Relaxed structures from a DFT study of N on O's site near the interface of amorphous HfO2 on amorphous InGaZn4O7

They can include metastable forms and reference structures, such as a clean host or a free molecule. Learned potentials proposed many of the starting structures, and made any amorphous part.

A periodic cell (Ga11Hf40In11NO156Zn44, charge +3), relaxed in r2SCAN:
263
Lattice="11 0 0 0 11 0 0 0 26.5684" pbc="T T T"
O 4.335 8.627 0.329
O 3.037 6.408 0.63
O 0.135 7.144 0.55
O 6.776 8.921 0.775
In 1.43 2.491 0.927
O 9.732 9.412 0.85
Zn 2.422 8.237 1
Zn 0.081 10.794 1.023
Zn 7.304 7.039 1.07
O 6.121 5.497 1.334
O 5.155 0.008 1.537
O 1.35 4.47 1.455
O 1.721 9.873 1.514
In 8.027 10.484 1.471
Zn 5.748 1.874 1.588
Zn 3.255 10.996 1.613
Zn 4.261 5.469 1.938
O 10.727 1.559 1.994
Zn 10.19 7.854 2.159
Zn 5.557 9.155 2.331
O 7.637 1.394 2.442
O 2.52 1.585 2.553
O 4.948 3.476 2.604
O 8.734 4.081 2.647
O 8.439 7.167 2.704
Ga 9.186 2.342 2.774
Zn 6.746 4.336 2.769
Zn 1.504 5.265 3.166
O 7.228 9.808 3.299
O 3.305 5.943 3.528
O 0.056 6.549 3.638
Zn 0.842 1.831 3.73
O 4.451 8.77 3.866
In 3.688 2.697 4.031
O 10.152 9.209 4.026
In 9.004 5.656 4.069
Zn 6.809 0.374 4.319
O 1.675 3.573 4.278
Zn 8.177 8.546 4.307
N 4.332 10.097 4.37
O 9.924 1.937 4.501
O 7.046 4.887 4.63
Ga 0.278 7.968 4.807
O 2.04 8.432 4.819
O 5.652 1.846 4.856
Ga 3.385 7.105 4.91
Zn 10.01 10.957 4.88
O 1.1 0.261 5.285
Ga 2.613 10.118 5.277
O 5.361 10.243 5.477
Zn 6.489 3.353 5.577
O 8.13 7.19 5.651
O 8.214 10.859 5.684
Zn 1.007 4.654 5.785
O 10.008 5.008 5.845
O 3.205 1.834 5.918
Zn 9.62 3.122 6.076
Zn 6.461 6.112 6.086
O 4.757 7.072 6.152
O 2.219 6.056 6.298
Zn 4.851 0.986 6.471
Ga 1.542 1.579 6.576
O 10.9 7.858 6.607
Zn 5.187 8.837 6.843
O 0.474 3.01 6.911
O 5.339 4.397 6.903
O 7.929 2.617 6.998
O 3.322 9.905 6.995
Ga 8.309 0.779 7.227
In 9.31 6.56 7.31
Zn 3.795 5.504 7.405
O 10.182 0.4 7.501
Zn 10.346 9.455 7.562
Zn 1.474 7.195 7.853
O 7.555 5.573 8.024
O 5.108 1.805 8.265
O 1.815 0.998 8.433
In 6.525 3.633 8.449
O 6.075 8.441 8.497
Zn 0.69 4 8.646
Ga 2.508 10.225 8.559
O 10.871 5.803 8.669
O 1.07 9.122 8.713
O 7.585 0.31 8.823
O 2.622 4.194 8.849
O 3.237 6.952 8.841
O 9.229 8.404 8.807
Zn 3.408 2.474 9.03
Ga 10.962 1.064 9.059
Zn 5.566 0.478 9.551
O 10.725 2.711 9.716
In 6.712 6.497 9.672
Zn 4.466 8.267 9.775
O 3.918 10.219 9.765
In 7.576 9.38 9.864
O 5.274 4.936 10.022
O 10.294 0.036 10.395
O 7.247 3.173 10.438
In 3.224 5.549 10.438
Ga 10.316 5.971 10.436
In 10.787 9.017 10.43
Zn 8.003 1.377 10.581
O 3.894 2.064 10.909
O 8.479 6.161 10.86
O 6.213 8.04 10.986
O 6.646 0.038 11.106
O 0.51 7.208 11.08
Zn 5.449 3.394 11.371
O 8.904 9.051 11.548
Zn 8.444 4.317 11.634
O 10.476 4.575 11.649
O 3.745 7.334 11.605
Zn 10.772 2.614 11.668
In 3.464 10.975 11.709
O 1.617 9.947 11.869
Zn 2.036 8.071 12.148
O 2.386 4.696 12.154
O 9.035 1.669 12.263
Zn 9.538 10.782 12.281
Zn 2.695 2.696 12.409
Zn 8.302 7.471 12.553
Ga 5.175 7.96 12.682
O 4.79 9.769 12.774
O 0.978 1.861 12.946
Zn 6.459 10.8 13.034
Zn 0.539 5.482 13.077
O 5.118 3.991 13.185
O 6.577 6.977 13.422
O 3.742 1.025 13.463
O 8.196 4.13 13.536
O 1.473 7.136 13.72
Zn 1.093 10.886 13.718
O 6.582 1.634 13.843
Zn 3.451 4.978 13.807
O 9.59 6.676 13.837
Ga 8.303 2.32 13.924
O 10.268 9.975 13.866
Zn 6.494 5.065 13.97
Zn 10.788 8.116 14.332
O 7.242 9.537 14.276
O 2.908 3.161 14.437
O 10.928 4.293 14.613
Hf 4.826 2.239 14.72
O 4.545 8.055 14.663
Zn 4.134 10.251 14.705
O 2.256 9.703 14.86
Hf 1.076 2.675 15.011
O 9.406 1.532 15.166
Hf 9.294 5.283 15.347
Hf 2.599 7.686 15.423
Hf 8.802 10.292 15.384
O 3.06 5.721 15.522
O 1.037 0.813 15.578
O 7.28 5.858 15.617
Hf 6.551 7.803 15.55
O 4.793 0.661 16.018
O 5.077 3.773 16.046
O 0.669 7.893 16.133
O 8.517 8.306 16.118
O 8.23 3.728 16.193
O 7.591 0.442 16.531
O 10.307 9.962 16.623
O 1.786 3.286 16.825
Hf 1.361 10.259 16.884
O 5.429 6.565 17.035
O 5.875 9.1 16.966
O 9.844 5.997 17.139
Hf 8.769 2.058 17.227
Hf 3.36 4.586 17.198
O 2.94 8.755 17.173
Hf 6.617 4.686 17.384
Hf 10.149 7.999 17.489
Hf 5.895 0.048 17.676
O 1.973 0.687 18.088
O 10.251 3.483 18.084
Hf 4.5 7.9 18.203
O 10.183 0.997 18.3
O 7.266 2.823 18.32
O 3.006 6.217 18.351
Hf 0.914 2.278 18.542
O 4.909 4.234 18.514
O 7.699 5.751 18.737
O 0.378 9.363 18.655
O 8.778 8.632 18.918
O 7.518 0.245 19.015
O 4.766 9.859 18.96
O 5.12 1.466 19.216
O 2.342 3.787 19.208
Hf 9.57 5.079 19.199
O 0.304 6.821 19.333
Hf 9.388 10.57 19.574
O 5.674 7.417 19.848
Hf 4.21 3.2 20.107
Hf 1.864 5.658 20.101
Hf 7.223 1.946 20.319
Hf 7.69 7.693 20.333
O 8.658 3.595 20.396
Hf 1.088 8.745 20.399
O 0.647 1.974 20.549
Hf 4.36 10.947 20.545
O 2.774 7.55 20.631
O 2.404 10.293 20.561
O 10.96 4.644 20.759
O 8.996 1.075 20.865
O 8.995 6.376 20.948
O 5.916 3.372 21.127
O 10.896 10.313 21.077
O 3.342 1.645 21.193
O 3.606 4.982 21.191
O 8.385 9.47 21.291
O 6.168 0.481 21.451
Hf 10.014 2.699 21.589
Hf 4.703 7.349 21.672
Hf 1.603 0.683 21.856
O 4.695 9.419 21.882
O 10.972 7.957 22.105
O 6.71 7.981 22.213
O 1.439 5.926 22.322
Hf 10.26 5.852 22.456
O 7.873 2.487 22.688
O 5.747 5.848 22.664
Hf 9.855 9.839 22.845
Hf 6.503 10.031 22.772
O 10.867 1.118 22.982
O 1.787 3.265 23.035
Hf 6.566 4.035 22.974
O 1.694 9.694 23.021
Hf 3.022 4.684 23.147
O 10.32 3.902 23.221
O 8.287 5.448 23.435
O 3.6 7.302 23.373
Hf 1.571 7.682 23.49
O 8.242 10.835 23.573
O 4.655 3.448 23.68
O 2.404 0.98 23.814
O 8.824 8.248 23.834
Hf 7.137 7.026 24.099
O 5.659 0.496 24.276
Hf 0.549 2.466 24.51
O 0.004 6.67 24.505
Hf 7.784 1.49 24.649
O 5.855 8.757 24.572
O 10.804 9.624 24.733
Hf 4.036 1.901 24.915
Zn 9.141 4.137 24.913
O 2.55 5.709 24.851
O 7.195 3.54 24.975
Hf 1.803 10.429 24.984
O 9.548 2.061 25.127
O 5.651 6.07 25.285
O 2.203 8.421 25.338
Hf 4.048 7.213 25.469
O 2.391 2.908 25.672
Hf 9.879 8.04 25.651
O 10.971 4.083 25.758
O 3.591 0.052 25.922
O 8.247 6.899 25.923
O 0.807 0.875 26.071
Hf 5.543 10.17 26.071
O 7.28 0.359 26.297
Zn 5.954 4.362 26.262
Hf 1.152 5.583 26.344
O 5.125 2.58 26.449

A periodic cell (Ga11Hf40In11NO156Zn44, charge +5), relaxed in HSE06:
263
Lattice="11 0 0 0 11 0 0 0 26.5684" pbc="T T T"
O 4.389 8.694 0.317
O 3.056 6.475 0.607
O 0.175 7.187 0.553
O 6.88 8.943 0.601
O 9.745 9.436 0.837
In 1.434 2.518 0.857
Zn 2.382 8.285 0.925
Zn 0.077 10.834 0.934
Zn 7.338 7.024 0.995
O 6.098 5.526 1.329
Zn 3.257 0.038 1.425
O 1.411 4.482 1.379
O 1.712 9.932 1.416
In 8.049 10.509 1.396
O 5.172 0.052 1.494
Zn 5.753 1.899 1.497
O 10.716 1.599 1.925
Zn 4.233 5.497 1.891
Zn 10.187 7.863 2.142
Zn 5.622 9.177 2.087
O 7.66 1.377 2.448
O 2.51 1.577 2.478
O 4.974 3.426 2.602
O 8.694 4.054 2.697
Zn 6.716 4.36 2.743
O 8.442 7.157 2.662
Ga 9.201 2.334 2.757
Zn 1.427 5.2 3.104
O 7.192 9.797 3.198
O 4.166 9.076 3.419
O 3.264 5.77 3.523
Zn 0.823 1.771 3.628
O 0.011 6.453 3.671
In 3.624 2.704 3.935
O 10.179 9.145 4.04
In 8.961 5.653 4.055
Zn 6.891 0.462 4.185
O 1.595 3.502 4.204
Zn 8.171 8.564 4.229
O 9.944 1.855 4.471
N 4.181 9.745 4.474
O 6.974 4.934 4.619
Ga 0.22 7.859 4.841
O 5.653 1.793 4.907
O 2.037 8.198 4.866
Zn 9.998 10.889 4.921
O 5.199 10.05 5.027
Ga 3.192 6.688 5.054
O 1.081 0.102 5.373
Zn 6.586 3.349 5.502
Ga 2.444 9.872 5.467
O 8.178 7.194 5.582
O 8.146 10.834 5.595
Zn 0.823 4.499 5.698
O 3.122 1.796 5.801
O 9.879 4.912 5.847
Zn 6.463 6.255 5.974
O 4.72 7.044 5.982
Zn 9.559 3.002 6.072
O 2.153 5.742 6.312
Ga 1.508 1.513 6.553
O 10.91 7.759 6.65
Zn 4.8 1.831 6.663
O 0.409 2.907 6.909
O 5.152 4.001 6.881
O 7.865 2.531 6.999
O 3.283 9.671 7.077
Ga 8.203 0.661 7.188
In 9.227 6.499 7.308
O 10.084 0.291 7.467
Zn 3.611 5.038 7.473
Zn 4.439 8.082 7.571
Zn 10.295 9.336 7.684
O 7.356 5.589 7.908
Zn 1.346 7.023 7.911
O 1.766 0.954 8.399
O 5.085 1.87 8.542
In 6.506 3.645 8.477
Zn 0.62 3.908 8.648
O 10.829 5.715 8.635
O 3.177 6.791 8.618
Ga 2.48 10.207 8.611
O 9.071 8.235 8.705
O 7.509 0.155 8.772
O 5.87 8.316 8.82
O 1.026 9.126 8.78
Ga 10.877 0.991 8.998
O 2.558 4.072 8.967
Zn 3.317 2.344 9.277
Zn 5.636 0.349 9.562
O 10.673 2.618 9.709
In 6.71 6.481 9.705
O 3.832 10.398 9.821
O 5.265 4.914 9.993
In 7.744 9.318 9.954
O 10.22 10.977 10.346
O 7.262 3.171 10.436
In 3.251 5.608 10.386
Ga 10.368 5.946 10.429
Zn 4.781 8.679 10.408
Zn 8.018 1.397 10.588
In 0.016 9.068 10.637
O 8.537 6.035 10.77
O 0.673 7.13 10.959
O 3.83 2.046 11.128
O 6.811 10.982 11.139
O 6.626 7.893 11.231
Zn 5.495 3.419 11.398
O 10.559 4.538 11.64
O 3.867 7.266 11.59
O 9.118 8.938 11.559
Zn 10.774 2.549 11.668
Zn 8.509 4.294 11.673
In 3.355 0.035 11.873
O 1.617 9.863 11.931
O 2.433 4.824 12.16
Zn 2.153 7.974 12.166
O 4.829 9.599 12.209
O 9.067 1.67 12.285
Zn 2.586 2.888 12.341
Zn 9.411 10.745 12.279
Zn 8.21 7.397 12.511
O 1.051 1.806 12.926
Ga 5.161 7.928 12.88
Zn 0.548 5.507 13.083
Zn 6.246 10.816 13.056
O 5.184 3.982 13.196
O 8.237 4.136 13.572
O 6.473 6.912 13.629
O 4.153 0.652 13.657
O 1.428 7.201 13.726
Zn 3.556 4.949 13.811
O 9.541 6.668 13.832
Zn 0.97 10.898 13.848
O 6.644 1.652 13.884
Ga 8.348 2.328 13.948
O 10.199 10.001 13.877
Zn 6.523 4.989 14.149
O 3.014 3.025 14.32
Zn 10.711 8.132 14.326
O 7.158 9.573 14.284
O 10.989 4.307 14.62
O 4.458 8.278 14.654
Hf 4.921 2.243 14.768
Hf 1.166 2.721 15.018
O 2.159 9.763 14.967
Zn 4.087 10.272 15.112
O 9.392 1.509 15.199
Hf 9.332 5.288 15.38
Hf 8.74 10.318 15.398
O 3.095 5.77 15.459
Hf 2.504 7.716 15.467
O 0.992 0.908 15.644
Hf 6.56 7.825 15.614
O 7.36 5.894 15.734
O 5.171 3.88 15.994
O 0.608 7.819 16.128
O 4.782 0.834 16.224
O 8.273 3.734 16.203
O 8.477 8.348 16.151
O 7.58 0.475 16.561
O 10.297 9.955 16.589
O 1.898 3.354 16.775
O 5.795 9.18 16.938
O 5.403 6.63 17.02
Hf 1.32 10.342 16.956
Hf 8.802 2.065 17.247
Hf 3.433 4.682 17.185
O 9.844 6.024 17.185
O 2.901 8.826 17.195
Hf 6.674 4.713 17.423
Hf 10.13 8.039 17.509
Hf 5.924 0.116 17.753
O 2.022 0.761 18.101
O 10.294 3.508 18.073
Hf 4.491 7.973 18.211
O 10.246 1.013 18.282
O 7.317 2.896 18.341
O 3.01 6.292 18.307
Hf 0.964 2.351 18.528
O 4.941 4.268 18.492
O 0.35 9.424 18.667
O 7.71 5.835 18.784
O 8.767 8.7 18.923
O 7.583 0.344 19.022
O 4.811 9.9 19.004
O 2.386 3.855 19.171
Hf 9.587 5.104 19.206
O 5.174 1.512 19.26
O 0.362 6.915 19.354
Hf 9.426 10.621 19.587
O 5.675 7.447 19.829
Hf 4.233 3.243 20.099
Hf 1.899 5.718 20.083
Hf 7.701 7.687 20.289
Hf 7.26 2.001 20.354
O 8.699 3.647 20.402
Hf 1.11 8.78 20.398
O 0.691 2.027 20.522
O 2.812 7.599 20.608
O 2.439 10.328 20.563
Hf 4.397 10.993 20.582
O 0.009 4.695 20.724
O 9.049 1.133 20.865
O 9.059 6.423 20.91
O 5.942 3.446 21.101
O 10.925 10.353 21.076
O 3.369 1.695 21.181
O 3.623 5.023 21.168
O 8.398 9.519 21.308
O 6.217 0.516 21.451
Hf 10.071 2.743 21.568
Hf 4.73 7.406 21.667
Hf 1.629 0.726 21.83
O 4.76 9.457 21.886
O 10.991 8.003 22.109
O 6.759 7.974 22.163
O 1.466 5.985 22.302
Hf 10.297 5.895 22.421
O 7.867 2.525 22.651
O 5.732 5.902 22.698
Hf 6.62 10.024 22.703
Hf 9.897 9.88 22.846
Hf 6.59 4.098 22.941
O 10.905 1.175 22.959
O 1.813 3.325 23.015
O 1.697 9.737 23.003
Hf 3.05 4.742 23.122
O 10.342 3.958 23.192
O 8.304 5.505 23.369
O 3.614 7.364 23.361
Hf 1.591 7.729 23.483
O 4.676 3.507 23.646
O 8.29 10.883 23.577
O 2.447 1.014 23.77
O 8.828 8.314 23.852
Hf 7.167 7.059 24.084
O 5.696 0.574 24.261
Hf 0.564 2.533 24.474
O 0.039 6.716 24.505
O 5.905 8.82 24.5
Hf 7.8 1.556 24.599
O 10.842 9.647 24.732
O 2.585 5.769 24.831
Hf 4.056 1.956 24.853
O 7.211 3.607 24.932
Zn 9.155 4.204 24.891
Hf 1.826 10.482 24.944
O 9.56 2.135 25.087
O 5.689 6.161 25.305
O 2.247 8.482 25.318
Hf 4.072 7.277 25.45
O 2.405 2.946 25.626
Hf 9.897 8.067 25.638
O 10.99 4.138 25.732
O 3.622 0.102 25.875
O 8.322 6.838 25.883
O 0.819 0.932 26.015
Hf 5.597 10.243 25.97
Zn 5.956 4.416 26.212
O 7.29 0.457 26.285
Hf 1.175 5.628 26.296
O 5.12 2.652 26.402

A periodic cell (Ga11Hf40In11NO156Zn44, charge +4, net moment 1 μB), relaxed in HSE06:
263
Lattice="11 0 0 0 11 0 0 0 26.5684" pbc="T T T"
O 4.365 8.664 0.309
O 0.137 7.178 0.547
O 3.037 6.461 0.622
O 6.835 8.937 0.677
O 9.727 9.441 0.84
In 1.41 2.52 0.884
Zn 7.33 7.034 1.028
Zn 2.421 8.288 0.964
Zn 0.081 10.817 0.975
O 6.103 5.517 1.334
O 1.369 4.488 1.4
In 8.027 10.514 1.437
Zn 3.247 0.045 1.479
O 5.155 0.017 1.523
Zn 5.782 1.87 1.548
O 1.715 9.912 1.486
Zn 4.254 5.535 1.923
O 10.723 1.582 1.954
Zn 10.192 7.878 2.159
Zn 5.585 9.152 2.186
O 7.652 1.396 2.412
O 2.516 1.601 2.481
O 5 3.42 2.622
O 8.726 4.064 2.687
Zn 6.744 4.352 2.749
O 8.447 7.157 2.678
Ga 9.188 2.327 2.764
Zn 1.451 5.226 3.125
O 7.213 9.817 3.243
O 3.296 5.775 3.555
Zn 0.835 1.761 3.671
O 0.043 6.508 3.655
O 4.423 8.684 3.658
In 3.624 2.743 3.942
O 10.181 9.163 4.033
In 9.005 5.657 4.056
O 1.598 3.523 4.209
Zn 8.171 8.552 4.253
Zn 6.767 0.309 4.373
O 9.926 1.866 4.481
N 4.37 9.705 4.505
O 7.025 4.914 4.621
Ga 0.277 7.913 4.832
O 2.072 8.3 4.826
O 5.675 1.788 4.943
Zn 9.993 10.905 4.89
Ga 3.273 6.834 5.013
O 1.143 0.173 5.268
O 5.389 9.809 5.32
Ga 2.598 9.997 5.305
Zn 6.638 3.325 5.506
O 8.178 7.189 5.605
Zn 0.921 4.552 5.737
O 8.189 10.801 5.67
O 3.14 1.843 5.8
O 9.944 4.948 5.838
Zn 6.487 6.193 5.994
Zn 9.612 3.045 6.066
O 4.73 6.966 6.146
O 2.197 5.868 6.289
Ga 1.527 1.522 6.543
O 10.936 7.787 6.633
Zn 4.798 1.892 6.682
O 0.449 2.936 6.897
O 5.202 4.046 6.89
O 7.922 2.563 7.008
O 3.31 9.801 6.994
Zn 4.993 8.684 7.054
Ga 8.275 0.707 7.215
In 9.281 6.523 7.302
O 10.153 0.323 7.467
Zn 3.76 5.324 7.461
Zn 10.331 9.365 7.642
O 7.406 5.595 7.911
Zn 1.432 7.08 7.894
O 1.794 0.959 8.384
In 6.526 3.647 8.483
Ga 2.503 10.193 8.548
O 5.113 1.879 8.554
Zn 0.663 3.931 8.64
O 10.835 5.727 8.637
O 9.141 8.281 8.735
O 5.949 8.466 8.706
O 7.566 0.229 8.802
O 3.169 6.823 8.754
O 1.048 9.129 8.759
O 2.583 4.079 8.939
Ga 10.934 1.003 9.011
Zn 3.333 2.371 9.249
Zn 5.623 0.354 9.588
In 6.696 6.492 9.645
O 10.704 2.636 9.7
O 3.836 10.366 9.784
In 7.699 9.334 9.915
O 5.278 4.914 9.989
Zn 4.661 8.564 10.241
O 10.266 -0.001 10.364
O 7.27 3.178 10.446
In 3.223 5.563 10.392
Ga 10.347 5.944 10.414
Zn 8.03 1.397 10.556
In 10.956 9.051 10.573
O 8.514 6.06 10.773
O 0.596 7.147 11.016
O 6.802 0.004 11.137
O 3.827 2.031 11.112
O 6.538 7.885 11.136
Zn 5.489 3.421 11.389
O 9.054 8.964 11.542
O 10.531 4.54 11.634
O 3.832 7.246 11.595
Zn 10.769 2.556 11.654
Zn 8.494 4.3 11.655
In 3.354 0.002 11.832
O 1.592 9.865 11.925
Zn 2.118 7.975 12.144
O 4.824 9.591 12.145
O 2.402 4.795 12.174
O 9.061 1.674 12.273
Zn 2.584 2.856 12.335
Zn 9.409 10.751 12.263
Zn 8.205 7.393 12.462
Ga 5.157 7.93 12.803
O 1.03 1.809 12.928
Zn 6.215 10.815 13.029
Zn 0.524 5.508 13.072
O 5.167 3.99 13.194
O 4.153 0.647 13.626
O 8.228 4.142 13.564
O 6.495 6.946 13.57
O 1.419 7.196 13.728
Zn 3.524 4.937 13.816
O 9.535 6.668 13.82
Zn 0.974 10.88 13.803
O 6.633 1.658 13.883
Ga 8.335 2.33 13.923
O 10.182 10.002 13.872
Zn 6.516 5.02 14.093
O 2.998 3.007 14.321
Zn 10.701 8.133 14.312
O 7.122 9.596 14.292
O 10.97 4.3 14.619
O 4.459 8.261 14.62
Hf 4.907 2.237 14.762
O 2.168 9.763 14.948
Hf 1.142 2.703 15.007
Zn 4.092 10.265 15.075
O 9.37 1.523 15.193
Hf 9.312 5.289 15.359
Hf 2.509 7.715 15.442
Hf 8.72 10.331 15.384
O 3.072 5.76 15.47
O 0.968 0.886 15.622
Hf 6.54 7.834 15.58
O 7.327 5.895 15.699
O 5.133 3.859 16.009
O 0.607 7.88 16.126
O 8.461 8.351 16.127
O 4.771 0.819 16.21
O 8.25 3.749 16.21
O 7.57 0.478 16.572
O 10.257 9.976 16.602
O 1.876 3.331 16.773
O 5.784 9.171 16.931
Hf 1.296 10.314 16.924
O 5.393 6.623 17.011
Hf 8.784 2.075 17.239
Hf 3.409 4.661 17.191
O 9.835 6.032 17.159
O 2.899 8.804 17.182
Hf 6.652 4.711 17.409
Hf 10.1 8.042 17.488
Hf 5.907 0.105 17.748
O 1.982 0.733 18.085
O 10.284 3.513 18.068
Hf 4.481 7.957 18.203
O 10.209 1.024 18.298
O 7.292 2.876 18.337
O 3.002 6.273 18.324
Hf 0.942 2.331 18.526
O 4.925 4.261 18.5
O 0.33 9.406 18.659
O 7.702 5.816 18.767
O 8.747 8.682 18.919
O 7.548 0.313 19.041
O 4.792 9.886 18.999
O 2.367 3.837 19.171
Hf 9.576 5.101 19.203
O 5.148 1.498 19.257
O 0.339 6.888 19.357
Hf 9.402 10.609 19.585
O 5.662 7.44 19.835
Hf 4.217 3.232 20.102
Hf 1.879 5.701 20.091
Hf 7.686 7.69 20.307
Hf 7.242 1.987 20.355
O 8.686 3.63 20.394
Hf 1.089 8.767 20.392
O 0.674 2.012 20.525
O 2.786 7.583 20.622
O 2.417 10.316 20.558
Hf 4.375 10.978 20.577
O 10.988 4.681 20.732
O 9.026 1.116 20.873
O 9.03 6.408 20.922
O 5.922 3.426 21.113
O 10.906 10.339 21.075
O 3.349 1.679 21.182
O 3.601 5.002 21.178
O 8.386 9.499 21.301
O 6.188 0.505 21.46
Hf 10.053 2.729 21.571
Hf 4.711 7.393 21.67
Hf 1.612 0.709 21.837
O 4.725 9.447 21.894
O 10.976 7.991 22.105
O 6.73 7.98 22.18
O 1.445 5.966 22.313
Hf 10.276 5.881 22.433
O 7.849 2.514 22.66
O 5.725 5.886 22.682
Hf 6.567 10.029 22.738
Hf 9.868 9.862 22.841
O 10.891 1.163 22.962
O 1.794 3.31 23.03
Hf 6.568 4.079 22.959
O 1.693 9.724 23.004
Hf 3.031 4.726 23.136
O 10.324 3.942 23.195
O 8.286 5.486 23.392
O 3.594 7.333 23.364
Hf 1.57 7.718 23.486
O 8.266 10.87 23.572
O 4.657 3.489 23.668
O 2.43 1.002 23.782
O 8.813 8.296 23.845
Hf 7.146 7.049 24.092
O 5.677 0.537 24.268
Hf 0.554 2.51 24.489
O 0.013 6.707 24.501
O 5.882 8.796 24.528
Hf 7.783 1.53 24.619
O 10.826 9.633 24.721
O 2.562 5.747 24.847
Hf 4.044 1.935 24.888
O 7.197 3.582 24.947
Zn 9.143 4.175 24.892
Hf 1.812 10.466 24.951
O 9.547 2.113 25.093
O 5.663 6.122 25.295
O 2.224 8.464 25.322
Hf 4.051 7.249 25.453
O 2.393 2.922 25.65
Hf 9.878 8.068 25.647
O 10.979 4.121 25.734
O 3.602 0.082 25.897
O 8.284 6.866 25.894
O 0.807 0.906 26.031
Hf 5.574 10.21 26.018
Zn 5.943 4.389 26.235
O 7.282 0.411 26.282
Hf 1.151 5.624 26.316
O 5.125 2.609 26.429
